Simulation summary

Formula  Space group  Theory  Optical absorption per unit volume of a small spherical particle in water between 400 and 700 nm [μm²/μm³]  Optical absorption per unit volume of a small spherical particle in water between 700 and 1350 nm [μm²/μm³]
Sc5As4P  I4/m  DFT-r2SCAN  12  3.7
La2Pt9Ga  Cmmm  DFT-r2SCAN  14  3.8
Sc6Te2S  C2/m  DFT-r2SCAN  21  7.0
Y4AuBiSe2  P2/m  r²SCAN+rVV10  19  11
Y8CuSe4S3  R-3m  DFT-r2SCAN  34  9.9
Mg6In5Bi  Cmmm  DFT-r2SCAN  7.5  2.5
Ni2CuAl  Fm-3m  DFT-r2SCAN  26  6.1
Ba2SrPt7B2  R-3m  DFT-r2SCAN  19  5.0
Ca2AgGa6Sn  P-4m2  DFT-r2SCAN  11  4.8
Sc2ZrGa2  P4/mbm  DFT-r2SCAN  19  6.5
La3Ir2Pt2Si4  Immm  DFT-r2SCAN  15  6.4
TiVW2  Immm  DFT-r2SCAN  12  4.7
YZrPd2  Amm2  DFT-r2SCAN  19  6.5
Rh7Bi  Fm-3m  DFT-r2SCAN  11  2.4
Ac3As2Se  Immm  r²SCAN+rVV10  7.6  17
Pd7InTe2  I4/mmm  DFT-r2SCAN  21  4.1